Calculated properties

Compound, Symmetry, System, Functional, Remark, Result
Pd impurity at the Σ7 (21-30)[0001] symmetric tilt grain boundary in hexagonal close-packed Ru, -, one solute atom per 0.61 nm², RPBE, only its sign in r2SCAN was checked against measurements; the host has moments that may be an artifact, Rice-Wang change in the work of separation per solute atom (negative if embrittling) (solute at its most stable site on either fracture surface) -0.66 eV
Al(CH3)2Cp adsorbed on Al/Cu-terminated η2-CuAl(001) (axes b < c < a), -, -, rev-vdW-DF2, this method missed its lab check, "formation energy (against Al(CH3)2Cp(g)) -1.55 eV; formation energy (against Al(s), CH4(g) and H2(g)) 5.50 eV"
hydroxylated anatase TiO₂(001) at a terminal OH coverage of 4.7 nm⁻², -, "surface Ti atom (bonded to 5 O, and to O of the adsorbate; 1.6 Å below the adsorbate-free surface's top heavy atom; one of 2 alike) beside intact adsorbed Si(nPr)(OMe)3, coverage 0.78 per nm²", r2SCAN on r2SCAN+rVV10 geometries, the real surface's full reconstruction is left out, Bader charge of Ti (ground state) 2.33 e; range of the initial-state Ti 2p3/2 shifts over the like atoms (highest less lowest) 0.28 eV
zinc-blende GaAs, F-43m, "O on As's site next to Sn on Ga's site, charge +1, spin 1/2, about C3v symmetry, nucleus: Ga with 4 As at 2.45 to 2.46 Å, 8.11 Å from the atom with the most spin, mean of 3 alike", DD-PBE0 on HSE06 geometries, this charge is never the stable one; the isotropic part lacks core polarization, isotropic ⁶⁹Ga hyperfine coupling a 11.2 MHz; axial ⁶⁹Ga hyperfine coupling b (A∥ = a + 2b) 1.63 MHz
aqueous reaction of water with the ZrO₂ model cluster Zr(OH)₃-OZr(OH)₃ that breaks the Zr–O bond, -, "6 further explicit waters, in pure water, hydrolysis", ωB97M-V/SMD//B3LYP-D4, "this method missed its lab check; includes the metal's uptake of water; the metal may hold too few waters; forms with a further bridge, which can be much lower, were left out", electronic energy of the reactant complex relative to the separated reactants -168.2 kJ/mol; electronic energy of the transition state relative to the separated reactants (Zr-O breaks) -122.5 kJ/mol; electronic energy of the product complex relative to the separated reactants -139.0 kJ/mol
bare Pt(111), -, "C atom (in CH3; bonded to 3 H, and to Pt of the surface) of the adsorbed product of the step InMe3 → InMe2* + Me*, coverage 0.94 per nm²", r2SCAN ΔSCF on r2SCAN+rVV10 geometries, "its lab check passed, but had no case like this; the program warned about the relaxation's electronic state; the product may have lower forms", "core-level C 1s binding energy (from the Fermi level, calibrated to one measured line) 283.01 eV"
am-In₂O₃, -, "O atom (bonded to 3 In at 2.07 to 2.11 Å), defect-free, quenched sample 5", DFT-r2SCAN, such values missed their lab check; a learned potential made the glass, quadrupole coupling C_Q of ¹⁷O 6.04 MHz; field-gradient asymmetry η 0.24
rutile SnO₂, No. 136, "iridium replacing tin, charge +1, spin 1, about D2h symmetry, nucleus: Ir with 6 O at 1.94 to 1.97 Å, part of the defect and with the most spin", r2SCAN on HSE06 geometries, -, net spin on the atom (in its Voronoi cell) 1.130 electrons
amorphous 4:2:3 indium-gallium-zinc oxide, -, "H atom (neighbours Ga at 1.73 Å (which has 5 O), Zn at 1.75 Å (4 O); nearest O at 2.50 and 2.67 Å) at an O vacancy with one H 2.8 Å away (charge -1; as H on metal; the missing O was bonded to 3 In; the metals nearest to the vacant site are In at 1.9 Å, In at 2.0 Å, In at 2.5 Å, In at 3.1 Å and In at 3.2 Å)", DFT-r2SCAN, "such values missed their lab check, which had only other elements; a learned potential made the glass; metals trap two of the electrons, and in HSE06 such forms are almost never as stable as charge +1; the sign means little, as η is near 1", quadrupole coupling C_Q of ²H -0.039 MHz; field-gradient asymmetry η 0.96
AlAs, F-43m, "Mn on Al's site at the Al core of the 90° Shockley partial, Burgers vector 1/6⟨112⟩, line along ⟨110⟩, glide plane (111), core structure: glide set, with the double-period reconstruction, one defect per 16.1 Å of line", HSE06 on r2SCAN geometries, not checked against measurements, "most stable charge state (at the core, Fermi level at mid-gap) 1 e; most stable charge state (in the bulk, Fermi level at mid-gap) -1 e; transition level above the bulk valence band (+1/0, in the bulk) 0.03 eV; transition level above the bulk valence band (0/-1, in the bulk) 0.34 eV"
a free-standing (-111) film of 6 cation layers cut from monoclinic (P21/c) ZrO2, -, "with 2 H2O taken up on each face, doped with 2 N for O and 1 O vacancy per 44 Å² cell, dopants in the second cation layer", PBEsol on r2SCAN+rVV10 geometries, not checked against measurements, solution energy (taking up NH3 and giving off H2O) 2.834 eV per N
"hydroxylated β-Ga₂O₃ substrate, (010) face, OH site density 5.8 nm^-2 (terminal) and 5.8 nm^-2 (bridging)", -, "reaction O-GaMe2* + H2O2 → O-GaMe(OMe)* + H2O (oxidant's insertion; following O-H* + GaMe3 → O-GaMe2* + CH4; the grafted Ga is bonded to one O and one OH of the surface), 1.37 nm² cell", transition-state theory on r2SCAN+rVV10, not checked against measurements, "log10 of the rate of crossing the barrier in s⁻¹ (from the gas at 1 Torr, per free site, 200 °C) 2.1; log10 of the rate of crossing the barrier in s⁻¹ (from the gas at 1 Torr, per free site, 300 °C) 1.8; log10 of the rate of crossing the barrier in s⁻¹ (from the gas at 1 Torr, per free site, 400 °C) 1.7; log10 of the rate constant of crossing the barrier in s⁻¹ (from the adsorbed state, 100 °C) 0.7; log10 of the rate constant of crossing the barrier in s⁻¹ (from the adsorbed state, 200 °C) 3.2; log10 of the rate constant of crossing the barrier in s⁻¹ (from the adsorbed state, 300 °C) 4.9"
MgO, -, "pair made of gallium replacing magnesium and lithium replacing magnesium, charge +1, spin 1/2, about Cs symmetry", PBEsol on HSE06 geometries, "HSE06, which gave the structure, may spread the hole too far", net spin on all the Ga atoms 0.00 electrons; net spin on all the Li atoms 0.00 electrons; net spin on all the Mg atoms -0.02 electrons; net spin on all the O atoms 1.02 electrons
non-polar orthorhombic (Pbcn) HfO2 with Y on 6.25% of the cation sites and Mo on 3.12% of the cation sites, -, "stress-free, one quasi-random Hf29Y2MoO64 cell", DFT-r2SCAN, not checked against measurements, shortest edge of the pseudocubic cell 4.925 Å; middle edge of the pseudocubic cell 5.232 Å; longest edge of the pseudocubic cell 5.753 Å
C on Si's site with added H near the interface of nitrided SiO2 on the polar faces of 4H-SiC, -, "0.7 Å into the 4H-SiC from interface 1, the Si face, (0001), of 4H-SiC against nitrided SiO2", DFT-HSE06, one site in one model; shallow levels aren't counted; the passivant doesn't stay bonded at the defect, stable charge with the Fermi level at the VBM of 4H-SiC 1 e; stable charge with the Fermi level at the CBM of 4H-SiC -1 e
"Si(100)-(2×1), with one NH2 and one H on each dimer, and every NH2 on the same side of the row", -, "etch step (*Si)2(*SiH)Si(NH2) + HF(g) + HF(g) → (*Si)2(*SiH)SiF + HF(g) + NH3(g) (HF replacing NH2, with a second HF as the proton's relay), 1.18 nm² cell", r2SCAN+rVV10, not checked against measurements, "co-adsorption energy of both molecules before reaction (negative if bound) -1.70 eV; reaction energy (from the separated reactants to the separated products) -0.84 eV; reaction energy (from the separated reactants to the adsorbed products, before desorption) -1.52 eV; desorption energy of both gaseous products 0.68 eV"
TiB2, P6/mmm, C trapped at a vacancy of B, DFT-r2SCAN, not checked against measurements, log10 of the vacancies per host atom needed to trap half of the C (100 °C) -107.7; log10 of the vacancies per host atom needed to trap half of the C (400 °C) -59.5; log10 of the vacancies per host atom needed to trap half of the C (800 °C) -37.1
CH₄(ads) → CH₃(ads) + H(ads) on Rh(211) with a preadsorbed CH₃ density of 7.5 nm⁻², -, 1.07 nm² cell, rev-vdW-DF2, -, C-H distance in the transition state (breaking bond) 1.53 Å; magnitude of the transition state's imaginary frequency (rigid slab) 763 cm-1; net Bader charge on the adsorbate in the transition state -0.03 e; zero-point correction to the forward barrier -0.10 eV
BN, No. 186, "cleavage on the (10-10) plane, wurtzite structure, cut between atomic planes 1.47 Å apart, with B and N outermost on both sides", DFT-r2SCAN, -, traction (at a rigid opening of 0.15 Å) 56.7 GPa; traction (at a rigid opening of 0.3 Å) 78.7 GPa; traction (at a rigid opening of 0.41 Å) 82.5 GPa; traction (at a rigid opening of 0.45 Å) 82.2 GPa; traction (at a rigid opening of 0.6 Å) 75.8 GPa; traction (at a rigid opening of 0.8 Å) 60.0 GPa
cation-codoped polar orthorhombic ZrO₂ containing La (6.25% of cation sites) and Nb (6.25% of cation sites), -, "clamped to the polar phase's (001) plane at +2% biaxial strain, in its own lowest orientation, one quasi-random Zr28La2Nb2O64 cell", r2SCAN+rVV10, not checked against measurements, shortest edge of the pseudocubic cell 5.038 Å; middle edge of the pseudocubic cell 5.199 Å; longest edge of the pseudocubic cell 5.399 Å
"fluorinated monoclinic HfO2(-111), with 18.3 F per nm²", -, "C atom (bonded to 3 H and C; 1.4 Å above the adsorbate-free surface's top heavy atom) of intact adsorbed ZnEt2, coverage 0.76 per nm²", r2SCAN ΔSCF on r2SCAN+rVV10 geometries, "not checked against measurements; the surface is metastable, as it has a lower form; a bond of the surface opens", core-level C 1s binding-energy shift (relative to C bonded to 3 H and C in gaseous ZnEt2) -0.09 eV; initial-state part of the C 1s shift (relative to C bonded to 3 H and C in gaseous ZnEt2) 0.98 eV; final-state (screening) part of the C 1s shift (relative to C bonded to 3 H and C in gaseous ZnEt2) -1.07 eV
amorphous indium-zinc oxide (1:1 In:Zn), -, "O atom (bonded to 4 In; 3.51 Å from the defect) at interstitial H (charge +1; as a hydroxyl; nearest metals In at 2.6 Å, In at 2.7 Å, In at 2.8 Å, Zn at 3.0 Å and In at 3.1 Å)", DFT-r2SCAN, "not checked against measurements; a learned potential made the glass; without the cell's charged background, about 0.2 eV higher per unit of positive charge; with the core hole its sign may differ", initial-state O 1s binding-energy shift (relative to its element's mean in the defect-free film) 0.45 eV; initial-state O 1s binding-energy shift (relative to the same atom without the defect) 0.25 eV
2H-WSe₂, No. 194, "scandium replacing tungsten, with the pure elements as reservoirs", DFT-HSE06, a hybrid suits this metal reservoir poorly; not checked against measurements, formation energy with Fermi level at valence band top (charge -1) -0.09 eV
NbAl₃, No. 139, "antimony replacing aluminum, the lowest of the inequivalent sites, rich limits set by the pure elements or spontaneous vacancies, ignoring other compounds", optB86b-vdW on r2SCAN geometries, not checked against measurements, "solution energy (Nb-rich, Sb from bulk Sb) 0.63 eV; solution energy (Al-rich, Sb from bulk Sb) 1.19 eV"
reaction MoHCp(CO)3* → MoH(CO)3* + (Cp)* on Mo(110) precovered with 9.1 CO per nm², -, 1.75 nm² cell, harmonic transition-state theory on r2SCAN+rVV10//rev-vdW-DF2, "the same calculation in rev-vdW-DF2 missed its lab check on clean surfaces' barriers; only an estimate, as no saddle converged; may be too fast, as any rise to the separated fragments isn't counted", "log10 of the forward rate constant in s⁻¹ (200 °C) -40.2; log10 of the forward rate constant in s⁻¹ (300 °C) -30.3; log10 of the forward rate constant in s⁻¹ (400 °C) -23.4; log10 of the reaction probability per collision from the gas (300 °C, if the layer doesn't block it) -11.3"
reactant complex of the gas-phase abstraction Ni(Me-amd)2 + OH → Ni(CH3NC(CH2)NCH3)(Me-amd) + H2O, -, "doublet; Me-amd: N,N'-dimethylacetamidinate", PW6B95-D3(BJ)//ωB97X-D3(BJ), not checked against measurements, enthalpy at 298 K relative to the separated reactants -150.7 kJ/mol
SiO₂/Si(001) stack compressed biaxially by 1.5%, -, O atom (bonded to 2 Si at 1.63 to 1.72 Å with an angle of 135°; 2.9 Å from the defect's centre; 0.5 Å into the Si from the interface) at a Si vacancy (charge -2; 2.1 Å into the Si from the interface) in a stack, r2SCAN ΔSCF on HSE06 geometries, atoms' shifts narrowly missed their lab check; one small model of the interface; includes this model's interface dipole, core-level O 1s binding-energy shift (relative to the mean line inside the amorphous SiO2 without the defect) -2.89 eV
cubic Y₂O₃, No. 206, "iron replacing yttrium, charge -1, spin 2, on the Y site with 6 O at a mean 2.28 Å, about Ci symmetry, nucleus: O with 1 Fe at 2.23 Å and 3 Y at 2.24 to 2.30 Å, 2.23 Å from the atom with the most spin, mean of 2 alike", DFT-HSE06, -, principal ¹⁷O hyperfine value (smallest in size) -5.57 MHz; principal ¹⁷O hyperfine value (middle in size) -5.85 MHz; principal ¹⁷O hyperfine value (largest in size) -9.50 MHz; core-polarization part of the isotropic ¹⁷O hyperfine coupling 1.14 MHz
"La₂O₃(0001) (hexagonal, hydroxylated, 10.0 OH/nm²)", -, "band of the symmetric La-O stretch of OH bonded to Hf and two La (mixed with the skeletal bend at Hf bonded to three Cl and three O; one mode per cell) at the reacting site before the step O-HfCl3* + H2O → O-HfCl2(OH)* + HCl (earlier: HfCl4 binds at O-H and loses Cl as HCl), 1.2 nm² cell", r2SCAN+rVV10, one of several forms of this termination, mean length of the stretching bonds 2.530 Å; Cartesian force constant between the bond's two atoms (along the bond) 2.6 eV/Å²
gas-phase formation of Ta(CH₃O)(CH₃)₃Cl and HCl from Ta(CH₃)₃Cl₂ and CH₃OH by protonolysis, -, -, transition-state theory with Eckart tunneling on r2SCAN-D4//ωB97X-D3(BJ), the same calculation in ωB97M-V missed its lab check on rates, "log10 of the rate constant in cm³ molecule⁻¹ s⁻¹ (100 °C, high-pressure limit) -15.6; log10 of the rate constant in cm³ molecule⁻¹ s⁻¹ (200 °C, high-pressure limit) -15.3; log10 of the rate constant in cm³ molecule⁻¹ s⁻¹ (300 °C, high-pressure limit) -15.0; log10 of the rate constant in cm³ molecule⁻¹ s⁻¹ (400 °C, high-pressure limit) -14.7"
the aqueous oxidation of the Si-H bond of SiH2(OH)-H by peracetic acid, -, "3 further explicit waters, etchant at 1 mol/L, multistep oxidation", PBE0-D3(BJ)/SMD//B3LYP-D4, "this method missed its lab check; in ωB97M-V/SMD it lies below a neighboring minimum, so is no barrier from that side", "Gibbs energy of the second transition state relative to the separated reactants (2 H transfers, 25 °C) 56.2 kJ/mol"
"cleavage by OH⁻ with N(CH₃)₄⁺ of the Si–N bond of Si(OSiH₃)(NH₂)₂–NHSiH₃, a silicon oxynitride cluster, in aqueous medium", -, "3 further explicit waters, etchant at 1 mol/L, its parts already together, associative path", ωB97M-V/SMD//B3LYP-D4, "this method missed its lab check; probably overstates the barrier, as another protonated group would leave first; ωB97M-V's Si-N barriers are far below those from measured etch rates", "Gibbs energy barrier at 25 °C (largest rise from the reactants or any minimum reached first, even off the path) 56.9 kJ/mol; log10 of the Eyring rate per bond in s⁻¹ (25 °C, 1 mol/L of preassociated etchant) 2.8"